Calculated properties

bare non-crystalline HfO2, O atom (in C2H3O2; bonded to C; accepting an H bond from O) of reacted acetic acid (split into C2H3O2 (on Hf) and H (on O)), adsorbate coverage of 0.84 per nm² by HSE06 ΔSCF on r²SCAN+rVV10 geometries (remark: its lab check passed, but had no case like this; one small patch, and a learned potential made the glass; other products may be lower) -> O 1s core ionization energy (relative to the vacuum level of the surface with no adsorbate, calibrated using one experimental peak) 536.93 eV, ΔEB(O 1s) relative to the substrate line 1.31 eV
α-cristobalite SiO2 (101) with silanol number αOH = 4.9 nm⁻² (single silanols), O atom (in a molecule with no bond to the surface; bonded to C; one of 2 alike) of intact adsorbed RuCpEt(CO)2, adsorbate coverage of 0.61 per nm² by HSE06 ΔSCF on r²SCAN+rVV10 geometries (remark: its lab check passed, but had no case like this) -> O 1s core ionization energy (relative to the vacuum level of the surface with no adsorbate, calibrated using one experimental peak) 539.12 eV, ΔEB(O 1s) relative to the substrate line 1.17 eV